Calculated properties

With optB88-vdW//rev-vdW-DF2, we obtain for the reaction Ni(CH2CHCH2)(Cp)* → Ni(Cp)* + CH2CHCH2* on Ni-terminated δ-Ni2Si(100) (axes b < a < c) precovered with 2.9 N(CH3)2 per nm² (1.05 nm² cell) (remark: the same calculation in rev-vdW-DF2 missed its lab check on clean surfaces' barriers; the surface itself rearranges; the layer rearranges into a higher form than its reference, and a lower one may exist) a transition-state energy referenced to the vapour-phase reactant of -0.64 eV.
With RPBE//rev-vdW-DF2, we obtain for SiCl3N(CH3)2(ads) → SiCl2N(CH3)2(ads) + Cl(ads) on HfSi(210) (Si termination, b < c < a setting) a transition-state energy referenced to the vapour-phase reactant of 0.67 eV.
With RPBE//rev-vdW-DF2, we obtain for *(CH3)3CNH2 → *CH3C(CH2)(CH3)NH2 + *H on CO*-precovered Ir(111), 7.8 CO* nm⁻² (1.03 nm² cell) (remark: the layer rearranges into a higher form than its reference, and a lower one may exist) a transition-state energy referenced to the vapour-phase reactant of 2.66 eV and a transition-state destabilization relative to the clean surface, both energies referenced to the gas (positive = less stable) of 2.18 eV.
Calculations on SiH2I2* → SiH2I* + I* on CoSi(100) (Co/Si-terminated) with 0.6 nm⁻² of preadsorbed 1,4-diisopropyl-1,4-diazabutadiene (1.56 nm² cell, iPr-dad: 1,4-diisopropyl-1,4-diazabutadiene) with r2SCAN+rVV10//rev-vdW-DF2 (remark: the same calculation in rev-vdW-DF2 missed its lab check on clean surfaces' barriers; the slab's lower magnetic state isn't used) yield a transition-state energy referenced to the vapour-phase reactant of -2.71 eV.
Calculations on the bond-breaking step Mo(CH2CHCHCH2)3* → Mo(CH2CHCHCH2)2(CH2CHCHCH)* + H* on oxygen-precovered molybdenum (110), 11.4 O nm⁻² (1.75 nm² cell) with RPBE//rev-vdW-DF2 (remark: the layer has a lower arrangement that the search missed; a lower path may have been missed; any barrier to entering the layer is left out) yield a transition-state energy referenced to the vapour-phase reactant of 0.74 eV.
With r2SCAN+rVV10//rev-vdW-DF2, we obtain for the reaction Sc(Me-amd)Cp2* → Sc(cyclo[CCHCHCHCH])(Me-amd)(Cp)* + H* on Sc/Si-terminated ScSi(010) (axes c < a < b) (Me-amd: N,N'-dimethylacetamidinate) (remark: the same calculation in rev-vdW-DF2 missed its lab check) a transition-state energy referenced to the vapour-phase reactant of -1.68 eV.
With optB88-vdW//rev-vdW-DF2, we obtain for AlI* → Al* + I* on Al/Rh-terminated RhAl(110) with 7.9 P/nm² preadsorbed (1.01 nm² cell) (remark: the same calculation in rev-vdW-DF2 missed its lab check on clean surfaces' barriers; the layer has a lower arrangement that the search missed; the surface itself rearranges; counts from the reactant's rearranged layer; the search may have missed a lower arrangement of the layer) a transition-state energy referenced to the vapour-phase reactant of -0.84 eV and a transition-state destabilization relative to the clean surface, both energies referenced to the gas (positive = less stable) of 1.73 eV.
With optB88-vdW//rev-vdW-DF2, we obtain for the reaction Ni(EtCp)2* → Ni(EtCp)* + (EtCp)* on Al/Ni-terminated NiAl(110) precovered with 11.0 H per nm² (1.64 nm² cell) (remark: the same calculation in rev-vdW-DF2 missed its lab check on clean surfaces' barriers; any barrier to entering the layer is left out) a transition-state energy referenced to the vapour-phase reactant of -0.46 eV.
With r2SCAN+rVV10//rev-vdW-DF2, we obtain for the reaction Ru(CH2CHCHCH2)(PhEt)* → Ru(CH2CHCHCH2)* + PhEt* on Ru(10-15) precovered with 11.8 H per nm² (1.69 nm² cell, PhEt: ethylbenzene) (remark: the same calculation in rev-vdW-DF2 missed its lab check on clean surfaces' barriers) a transition-state energy referenced to the vapour-phase reactant of -3.31 eV.
Calculations on the dissociation of adsorbed SiBrI3 into adsorbed SiBrI2 and I on Si/Ti-terminated C54 TiSi2(131) (a < b < c setting) with r2SCAN+rVV10//rev-vdW-DF2 (remark: the same calculation in rev-vdW-DF2 missed its lab check; it probably has a faster way to split; an earlier saddle may be higher; a reactant or product has no intact minimum; further bonds break past the saddle) yield a transition-state energy referenced to the vapour-phase reactant of -3.02 eV.
Calculations on the reaction SiH2I2* → SiHI2* + H* on Si-terminated PtSi(011) (axes b < a < c) precovered with 6.3 I per nm² (1.58 nm² cell) with r2SCAN+rVV10//rev-vdW-DF2 (remark: the same calculation in rev-vdW-DF2 missed its lab check on clean surfaces' barriers) yield a transition-state energy referenced to the vapour-phase reactant of 1.46 eV.
Calculations on the reaction cyclo[CH2CH2CH2CH2CH2CH2]* → cyclo[CH2CH2CH2CH2CH2CH]* + H* on Rh(100) with RPBE//rev-vdW-DF2 yield a transition-state energy referenced to the vapour-phase reactant of 1.03 eV.
With rev-vdW-DF2, we obtain for the reaction SiH3Cl* → SiH2Cl* + H* on Si-terminated MnP-type RhSi(011) (axes b < a < c) precovered with 4.4 PF3 per nm² (1.58 nm² cell) (remark: this method missed its lab check on clean surfaces' barriers; any barrier to entering the layer is left out) a transition-state energy referenced to the vapour-phase reactant of -0.13 eV.
With rev-vdW-DF2, we obtain for the reaction Co(acac)2* → Co(acac)* + acac* on Al/Co-terminated CoAl(110) (acac: acetylacetonate) (remark: this method missed its lab check) a transition-state energy referenced to the vapour-phase reactant of -1.81 eV.
With RPBE//rev-vdW-DF2, we obtain for the reaction Ru(chd)(CO)3* → Ru(CO)3* + chd* on Al-terminated RuAl(100) precovered with 1.2 chd per nm² (1.61 nm² cell, chd: 1,3-cyclohexadiene) (remark: a lower path may have been missed; any barrier to entering the layer is left out; DFT didn't follow the whole path) a transition-state energy referenced to the vapour-phase reactant of 1.15 eV.
Calculations on SiHCl3* → SiCl3* + H* on CoSi2(111), Si-terminated, 6.3 CH2CHCH2 nm⁻² precoverage (1.12 nm² cell) with RPBE//rev-vdW-DF2 (remark: the barrier may be too high, as the path starts above the reactants' lowest state; the surface itself rearranges; the layer rearranges into a higher form than its reference, and a lower one may exist; the search may have missed a lower arrangement of the layer; the barrier may be too low, as DFT didn't follow the whole path) yield a transition-state energy referenced to the vapour-phase reactant of 3.09 eV.
With r2SCAN+rVV10//rev-vdW-DF2, we obtain for the reaction Cu(dmap)2* → Cu(CH3N(CH3)CH2CH(CH2)O)(dmap)* + H* on Al-terminated θ-CuAl2(001) precovered with 16.4 H per nm² (1.83 nm² cell, dmap: 1-dimethylamino-2-propoxide) (remark: the same calculation in rev-vdW-DF2 missed its lab check on clean surfaces' barriers; the barrier may be far too high, as the path may not begin at the reactant's lowest pose; the surface itself rearranges; the layer rearranges into a higher form than its reference, and a lower one may exist; may include a further rebuilding of the surface) a transition-state energy referenced to the vapour-phase reactant of -0.57 eV and a transition-state destabilization relative to the clean surface, both energies referenced to the gas (positive = less stable) of 2.53 eV.
With r2SCAN+rVV10//rev-vdW-DF2, we obtain for the dissociation of adsorbed Ti(CH3)Cl3 into adsorbed Ti(CH2)Cl3 and H on the Cl-covered, Al-terminated Al3Ti(110) surface (10.0 Cl nm⁻²) (1.4 nm² cell) (remark: the same calculation in rev-vdW-DF2 missed its lab check on clean surfaces' barriers; the layer has a lower arrangement that the search missed; the surface itself rearranges; the layer rearranges into a higher form than its reference, and a lower one may exist; may include a further rebuilding of the surface; a lower path may have been missed) a transition-state energy referenced to the vapour-phase reactant of 1.91 eV.
Calculations on the dissociation of adsorbed SiH2Cl2 into adsorbed SiH2Cl and Cl on the I-covered, Si-terminated Mo3Si(110) surface (5.9 I nm⁻²) (1.35 nm² cell) with r2SCAN+rVV10//rev-vdW-DF2 (remark: the same calculation in rev-vdW-DF2 missed its lab check on clean surfaces' barriers; the saddle has no imaginary mode on a rigid slab; the layer rearranges into a higher form than its reference, and a lower one may exist; any barrier to entering the layer is left out; DFT didn't follow the whole path) yield a transition-state energy referenced to the vapour-phase reactant of 1.71 eV.
Calculations on the reaction AlH(CH3)2* → Al(CH3)2* + H* on Al-terminated γ-TiAl(110) precovered with 7.3 I per nm² (1.37 nm² cell) with r2SCAN+rVV10//rev-vdW-DF2 (remark: the same calculation in rev-vdW-DF2 missed its lab check on clean surfaces' barriers; the layer has a lower arrangement that the search missed; the surface itself rearranges; counts from the reactant's rearranged layer; the search may have missed a lower arrangement of the layer; may include a further rebuilding of the surface; the barrier may be too low, as DFT didn't follow the whole path; any barrier to entering the layer is left out; the slab's lower magnetic state isn't used) yield a transition-state energy referenced to the vapour-phase reactant of -0.81 eV.
Calculations on the reaction NiCp(NO)* → Ni(NO)* + (Cp)* on Si-terminated NiSi2(111) precovered with 7.8 Cl per nm² (1.15 nm² cell) with r2SCAN+rVV10//rev-vdW-DF2 (remark: the same calculation in rev-vdW-DF2 missed its lab check on clean surfaces' barriers; the surface itself rearranges; the layer rearranges into a higher form than its reference, and a lower one may exist; any barrier to entering the layer is left out; only an estimate, as no saddle converged) yield a transition-state energy referenced to the vapour-phase reactant of 0.84 eV.
With rev-vdW-DF2, we obtain for the reaction NiCp(NO)* → Ni(Cp)* + NO* on Ni/Si-terminated NiSi(111) precovered with 5.2 CH3 per nm² (1.16 nm² cell) (remark: this method missed its lab check on clean surfaces' barriers; the layer rearranges into a higher form than its reference, and a lower one may exist) a transition-state energy referenced to the vapour-phase reactant of -0.45 eV and a transition-state destabilization relative to the clean surface, both energies referenced to the gas (positive = less stable) of 2.05 eV.
Calculations on Ru(CO)4* → Ru(CO)3* + CO* on the (110) face of CsCl-type RuSi, Ru/Si-terminated, with an Si precoverage of 14.4 per nm² (0.97 nm² cell) with rev-vdW-DF2 (remark: this method missed its lab check on clean surfaces' barriers) yield a transition-state energy referenced to the vapour-phase reactant of -1.79 eV.